First-principles data

With PBEsol, we obtain for ScHfMn4 (F-43m) a formation enthalpy of -0.24 eV atom⁻¹.

Calculations on CaHgF₃ (R3c) with r2SCAN yield a formation enthalpy of -2.79 eV atom⁻¹.

With PBEsol, we obtain for GeSi4C5 (R3m) (remark: doubtful: it includes the strain energy of another functional's geometry) a formation enthalpy of -0.08 eV atom⁻¹.

With WC, we obtain for MgCdZn₂S₄ (P3m1) (ordered, space group P3m1, 10% unlike pairs) (remark: doubtful: it includes the strain energy of another functional's geometry) a formation enthalpy of -0.88 eV atom⁻¹.

With PBE+U, we obtain for MgCoPtO₄ (Imma) a formation enthalpy of -1.73 eV atom⁻¹.

With PET-OMat-S (machine-learned potential), we obtain for TaMoCo₆ (P6̄m2) a formation enthalpy of -0.16 eV atom⁻¹.

Calculations on ordered Hf₀.₅Ti₀.₅Se₂ (I4̄m2) with PBEsol (remark: doubtful: it includes the strain energy of another functional's geometry) yield a formation enthalpy of -1.01 eV atom⁻¹.

With PBEsol, we obtain for ordered Ge₀.₆₂₅Si₀.₃₇₅ (P3m1) a formation enthalpy of 0.02 eV atom⁻¹.

With PBE, we obtain for Ba₃HfTi₂O₉ (P4mm) a formation enthalpy of -3.16 eV atom⁻¹.

With PET-OMAD-S (machine-learned potential), we obtain for W₂MoGe₂Si₄ (C2/m) a formation enthalpy of -0.35 eV atom⁻¹.

With PBEsol, we obtain for Pb2ZrTiO6 (P4mm) a formation enthalpy of -2.49 eV atom⁻¹.

Calculations on Li2HfWO6 (R3) with revTPSS (remark: doubtful: it includes the strain energy of another functional's geometry) yield a formation enthalpy of -2.55 eV atom⁻¹.

Calculations on In₃NP₂ (P3m1) with LDA yield a formation enthalpy of -0.06 eV atom⁻¹.

With LDA, we obtain for copper gallium oxide (R3m) a formation enthalpy of -1.32 eV atom⁻¹.

With MACE-MPA-0 (machine-learned potential), we obtain for Zn₃GeO₄ (R3m) (remark: doubtful: it includes the strain energy of another functional's geometry) a formation enthalpy of -1.38 eV atom⁻¹.

With PBEsol, we obtain for ZrMoN₂ (P6̄m2) a formation enthalpy of -1.07 eV atom⁻¹.

With PET-OMAD-S (machine-learned potential), we obtain for PdAg₂Cu₃Sn₂ (Pm) a formation enthalpy of -0.09 eV atom⁻¹.

Calculations on CsBaI3 (Pm-3m) with PBE yield a formation enthalpy of -1.77 eV atom⁻¹.

Calculations on GeTiCSn (R3m) with rev-vdW-DF2 yield a formation enthalpy of 0.24 eV atom⁻¹.

With PBEsol, we obtain for AgCu₃As₄S₄ (Pm) a formation enthalpy of -0.15 eV atom⁻¹.

With PBEsol, we obtain for Hf3Ge2 (P4/mbm) a formation enthalpy of -0.77 eV atom⁻¹.

With MACE-MPA-0 (machine-learned potential), we obtain for Fe₃Mn₆GeSi₂ (P3̄m1) a formation enthalpy of -0.20 eV atom⁻¹.

With PBE+U, we obtain for Ag3Mn2FeO6 (P-3m1) a formation enthalpy of -1.34 eV atom⁻¹.

With PBE, we obtain for La2CdSn (Amm2) a formation enthalpy of -0.55 eV atom⁻¹.

With PBE, we obtain for GaAl2Br9 (P-3m1) a formation enthalpy of -0.74 eV atom⁻¹.

With PET-OMat-S+D3(BJ) (machine-learned potential), we obtain for In4AlAs2Sb3 (Cm) a formation enthalpy of -0.09 eV atom⁻¹.

Calculations on Rb₄CoAuC₄ (P3̄m1) with PBE yield a formation enthalpy of 0.18 eV atom⁻¹.

Calculations on LiMg₂Ag (Fm3̄m) with PBE+D3(BJ) yield a formation enthalpy of -0.23 eV atom⁻¹.

Calculations on Rb₂ScAgCl₆ (P4/mmm) with PBE (remark: doubtful: it includes the strain energy of another functional's geometry) yield a formation enthalpy of -1.78 eV atom⁻¹.

With r2SCAN, we obtain for SrTiNi₂Zn (Amm2) a formation enthalpy of 0.02 eV atom⁻¹.

Calculations on HgGaO₂ (Cmmm) with PBE yield a formation enthalpy of -1.13 eV atom⁻¹.

With SevenNet-0+D3(BJ) (machine-learned potential), we obtain for ordered Hf₀.₅Zr₀.₅O₂ (I4₁/a) a formation enthalpy of -3.51 eV atom⁻¹.